Calculated properties

TiTaRhAu (P4mm) / r²SCAN / product of resistivity and electron mean free path along the least favourable axis: 42.6 ×10⁻¹⁶ Ω m²
Ta2Be17 (R-3m) / r²SCAN / product of resistivity and electron mean free path along the least favourable axis: 16.7 ×10⁻¹⁶ Ω m²
Ba2LaF8 (Immm) / r²SCAN / product of resistivity and electron mean free path along the least favourable axis: 418 ×10⁻¹⁶ Ω m² / spin polarisation of the current: -100 %
Zr4CuAl (I422) / r²SCAN / product of resistivity and electron mean free path along the least favourable axis: 27.7 ×10⁻¹⁶ Ω m²